DFT results

Task: estimate the r²SCAN result for UMo₁₃P₉ [P-6m2].
Answer: 450 nm reflectance 54 %, 550 nm reflectance 53 %, 633 nm reflectance 56 % and 650 nm reflectance 57 %

Q: What does r²SCAN give for Ca₂Pt₇InP₃ [I-4m2]?
A: The dNN(Pt–P) is 2.28 angstrom, the dNN(Pt–In) is 2.86 angstrom and the dNN(Ca–P) is 3.02 angstrom.

Q: What does r²SCAN give for ZrTi₂Al₂ [P4/mbm]?
A: The stiffness coefficient c11 is 197 GPa, the stiffness coefficient c12 is 67.6 GPa, the stiffness coefficient c13 is 68.7 GPa, the stiffness coefficient c33 is 161 GPa, the stiffness coefficient c44 is 91.3 GPa and the stiffness coefficient c66 is 74.9 GPa.

Q: What does r²SCAN give for FeNi₅ [C2/m]?
A: The ΔHf is 0.0 eV/atom.

Q: What does r²SCAN give for β-NdIr₂Si₂?
A: The width of the hyperbolic region is 0.00 eV and the mean imaginary dielectric constant ε₂ due to interband transitions at wavelengths of 800 to 2500 nm is 30.

Task: estimate the r²SCAN result for Cs2TlCa2F7 [I4/mmm].
Answer: effective mass of electrons in the (001) plane 0.55 m_0

Task: estimate the r²SCAN result for Ba3Zn11 [Immm].
Answer: volume per atom 23 Å³ per atom

Task: estimate the r2SCAN+rVV10 result for FrSb₂Se₄ [P-1].
Answer: electron occupation of the 5s subshell per antimony atom 1.8, VBM-referenced center of mass of the occupied Sb 5s partial DOS -8.56 eV, electron occupation of the 5p subshell per antimony atom 2.6, electron occupation of the 4p subshell per selenium atom 4.5 and VBM-referenced center of mass of the occupied Se 4p partial DOS -2.38 eV